Computed values

[HSE06] 4H-carborundum, chlorine substituting for carbon (ClC), at a hexagonal (h) C lattice site, total spin moment 0 μB in the +1 charge state and 1 μB in the 0 charge state (remark: the spin is unsure; a lower electronic state was found; the carrier changes its orbital on the way; from an extrapolated curve; such barriers missed their lab check, and real ones can be far lower): classical electron-capture energy barrier from the crossing of the configuration-coordinate curves, initial charge +1 = 0.00 eV